- Cd$_4$I$_3$Br$_3$Cl$_2$, sheet: PBE (remark: doubtful: the cell and its end members may not have kept one structure) alloy formation energy referenced to the corresponding Cd$_2$I$_3$Cl and Cd$_2$Br$_3$Cl sheets 0.641 meV atom⁻¹